Calculated properties

When CuAu-ordered AsGa2Sb is calculated with PBEsol+D3(BJ)+SOC (remark: doubtful), the shear modulus (Hill average) is 34.65 GPa, the Young's modulus (Hill average) is 88.00 GPa, the elastic constant C11 is 115.5 GPa, the elastic constant C12 is 28.54 GPa, the elastic constant C13 is 47.21 GPa and the elastic constant C33 is 96.49 GPa.